{"compound": "hexagonal calcium cobalt arsenide (CaCo6As4)", "space_group": "P-6m2, #187", "system": "iron-for-cobalt substitution (11-fold site), 1 out of 18", "method": "HSE12s", "density of states N(E) averaged over approximately E_F ± 0.4 eV [states/eV per atom]": 0.170, "electron spin polarization in an energy window around E_F [%]": 72.18, "total magnetization of the cell [μ_B]": 35, "maximum atom-resolved spin moment [μ_B]": 3.322}
{"compound": "hexagonal cobalt silicide (Co3Si)", "space_group": "P6_3/mmc, #194", "system": "antimony-for-cobalt substitution, 1 out of 18", "method": "LDA", "density of states N(E) averaged over approximately E_F ± 0.4 eV [states/eV per atom]": 1.297}
{"compound": "orthorhombic intermetallic Ag4Cu3Pd3", "space_group": "Cmmm, #65", "method": "PBEsol", "density of states N(E) averaged over approximately E_F ± 0.4 eV [states/eV per atom]": 0.344}
{"compound": "monoclinic intermetallic Ti4In9Hg", "space_group": "Pm, #6", "system": "distant pair", "method": "LDA", "remark": "doubtful: the average over energy may be far from the value at the Fermi level itself, and can even change the other way", "density of states N(E) averaged over approximately E_F ± 0.4 eV [states/eV per atom]": 0.732}
{"compound": "trigonal strontium scandium titanium oxide (Sr3ScTi2O9)", "space_group": "P-3m1, #164", "method": "HSE06", "density of states N(E) averaged over approximately E_F ± 0.4 eV [states/eV per atom]": 0.336}
{"compound": "YRh2Pt", "space_group": "C2/m", "system": "Ag substituting for Pt (site 1 of 2), 1 in 9", "method": "HSE06", "density of states N(E) averaged over approximately E_F ± 0.4 eV [states/eV per atom]": 0.457}
{"compound": "Zr4GaC3", "space_group": "P63/mmc", "method": "PBEsol", "density of states N(E) averaged over approximately E_F ± 0.4 eV [states/eV per atom]": 0.245}
{"compound": "Ta2Cr", "space_group": "I4/mmm", "system": "Ti substituting for Cr, 1 in 9", "method": "HSE06", "density of states N(E) averaged over approximately E_F ± 0.4 eV [states/eV per atom]": 0.772}
{"compound": "tetragonal intermetallic Pd3Al", "space_group": "P4/mbm, #127", "method": "PBEsol", "density of states N(E) averaged over approximately E_F ± 0.4 eV [states/eV per atom]": 0.604}
{"compound": "hexagonal Ti4GaGeN2", "space_group": "P-6m2, #187", "method": "HSE06", "density of states N(E) averaged over approximately E_F ± 0.4 eV [states/eV per atom]": 0.351}
{"compound": "cubic intermetallic TiFe4Au", "space_group": "F-43m, #216", "system": "neutral gold vacancy, 24 atoms/cell", "method": "LDA", "density of states N(E) averaged over approximately E_F ± 0.4 eV [states/eV per atom]": 1.128, "electron spin polarization in an energy window around E_F [%]": -9.08, "total magnetization of the cell [μ_B]": 23.49, "maximum atom-resolved spin moment [μ_B]": 1.750}
{"compound": "orthorhombic MoVS3Se", "space_group": "Pmm2, #25", "system": "neutral vanadium vacancy (next to 2 S and 4 Se), 24 atoms/cell", "method": "r2SCAN", "density of states N(E) averaged over approximately E_F ± 0.4 eV [states/eV per atom]": 0.528}
{"compound": "orthorhombic intermetallic ZrRhPdAu", "space_group": "Pmmm, #47", "system": "cobalt-for-palladium substitution, 1 out of 8", "method": "PBEsol", "density of states N(E) averaged over approximately E_F ± 0.4 eV [states/eV per atom]": 0.136}
{"compound": "cubic platinum bismuth selenide (PtBiSe)", "space_group": "P2_13, #198", "method": "rev-vdW-DF2", "density of states N(E) averaged over approximately E_F ± 0.4 eV [states/eV per atom]": 0.432}
{"compound": "hexagonal scandium tin bismuth nitride (Sc4SnBiN2)", "space_group": "P-6m2, #187", "system": "oxygen-for-nitrogen substitution, 1 out of 8", "method": "MS-B86bl", "density of states N(E) averaged over approximately E_F ± 0.4 eV [states/eV per atom]": 0.452}
{"compound": "cubic intermetallic MgScPdNi", "space_group": "F-43m, #216", "system": "neutral nickel vacancy, 32 atoms/cell", "method": "OFR2", "density of states N(E) averaged over approximately E_F ± 0.4 eV [states/eV per atom]": 0.620}